Simulation summary

## Sn2Si2Ge in R3m
DFT-PBEsol results
heat of formation: 0.12 eV per atom

## tetragonal ordered Ga₀.₈Al₀.₂Sb₀.₈As₀.₂ in I-4m2
HISS+SOC results
remark: doubtful
CBM effective mass: 0.08 mₑ

## InSb-I, ε_biax = +4.5% in the (111) plane, all other strains zero
DFT (LDA) results
strain energy per atom: 42.40 meV/atom
mean in-plane normal stress in the tension-positive convention: 4.016 GPa

## rutile-type ZrO2 in P42/mnm, at 2 GPa
PET-OMat-S (machine-learned potential) results
lowest zone-centre optic mode frequency (negative when imaginary): 58.77 cm^-1
lattice thermal conductivity at 300 K, averaged over x, y and z: 14.67 W/mK
lattice thermal conductivity perpendicular to the c axis at 300 K: 12.88 W/mK
c-axis phonon thermal conductivity κph at T = 300 K: 18.25 W/mK
average lattice thermal conductivity of the isotopically pure crystal at 300 K: 14.85 W/mK
measured: ZrO2 (cubic fluorite, Fm-3m) at ambient pressure: thermal conductivity 2.09 W/(m K); ZrO2 (phase not stated) at ambient pressure: thermal conductivity 0.0195 W/(cm K), or 1.95 W/(m K) (ceramic, 298 K), thermal conductivity 2 W/(m K) (273 to 1473 K)

## Zr2TiNb6 in Fmmm, at 3 GPa
WC results
calculated energy band gap: 0.00 eV

## trigonal Al2 Se3 Te2 Zn2 in P-3m1
LDA+U results
reciprocal of the direction-averaged inverse hole effective mass: 0.558 mₑ

## KNa2LaI6 in R3, +1.5% biaxial strain in the (0001) plane, other dimensions held
DFT-PBEsol results
lowest zone-centre optic mode frequency (negative when imaginary): 27.30 cm^-1
direction-averaged optical dielectric constant: 3.467
orientationally averaged refractive index in the long-wavelength limit: 1.862
optical anisotropy Δn (ne − no): 0.006

## tetragonal Cu2 Ge1 Mg1 Te4 in I-42m
PET-OMat-S+D3(BJ) (machine-learned potential) results
lowest zone-centre optic mode frequency (negative when imaginary): 37.97 cm^-1
lattice thermal conductivity at 300 K, averaged over x, y and z: 3.681 W/mK
lattice thermal conductivity perpendicular to the c axis at 300 K: 4.092 W/mK
c-axis phonon thermal conductivity κph at T = 300 K: 2.858 W/mK
average lattice thermal conductivity of the isotopically pure crystal at 300 K: 3.735 W/mK

## La3MnSb in P4mm
r2SCAN-L results
density of states N(E) averaged over approximately EF ± 0.2 eV: 0.709 states/eV per atom

## orthorhombic ordered LaTa₁.₅Nb₀.₅Ir₂ in C222
DFT-PBEsol results
bulk modulus B0: 167 GPa

## Ba2AgCu in P4/mmm
MS1 results
heat of formation: -0.06 eV per atom

## orthorhombic ordered HgS₀.₂₅Se₀.₅Te₀.₂₅ in Amm2
PET-OMAD-S (machine-learned potential) results
V/N: 29.4 Å³/atom

## cubic Cl6 Cs2 K1 Rh1 in Fm-3m
DFT-PBEsol results
bulk modulus B0: 21 GPa

## rhombohedral ordered Ge₀.₁Si₀.₉ in R3m
DFT-PBEsol results
heat of formation: 0.01 eV per atom

## rhombohedral Bi2 Pb2 S1 Te4 in R3m
r2SCAN+rVV10 results
a: 4.366 Å
c-axis lattice parameter: 54.92 Å
density ρ: 7.555 g/cc
average nearest-neighbor distance ⟨dNN⟩: 3.009 Å

## trigonal As1 In4 N3 in P3m1, [0001] axis strained uniaxially by -3.6%
DFT-r2SCAN results
V/N: 18.0 Å³/atom

## trigonal Al1 Mo2 O8 Tl1 in P-3m1
DFT-r2SCAN results
V/N: 16.5 Å³/atom

## tetragonal Bi1 In4 Ni1 in P4/mmm
DFT-PBEsol results
bulk modulus B0: 59 GPa

## trigonal Ag1 Au1 In2 Pd1 in P3m1
optB88-vdW results
calculated energy band gap: 0.00 eV

## CuNCO in Cmcm
PBE0 results
calculated Eg (direct): 4.274 eV

## monoclinic ordered Zr₂Se₀.₅S₀.₅ in C2/m
DFT-r2SCAN results
average distance from S to its 6 nearest neighbors: 2.689 Å
average distance from Se to its 6 nearest neighbors: 2.736 Å

## tetragonal Al3 Mo1 Ti4 in P4/mmm
DFT-HSE06 results
calculated energy band gap: 0.00 eV

## triclinic Cl3 I1 in P-1, 2 GPa
PBEsol+D3 results
remark: without LO-TO splitting
maximum zone-center phonon frequency (no LO-TO splitting): 339 cm^-1

## rhombohedral As1 Cl6 K2 Tl1 in R3
DFT-HSE06 results
remark: doubtful: the cell may not be fully relaxed
V/N: 32.2 Å³/atom